Simulation summary

| Compound | Symmetry | Functional | Bulk modulus [GPa] |
|---|---|---|---|
| TaNb2Mo3 | Pmma | SevenNet-0 (machine-learned potential) | 225 |
| NiCu2Sn4 | R-3m | DFT-PBEsol | 91 |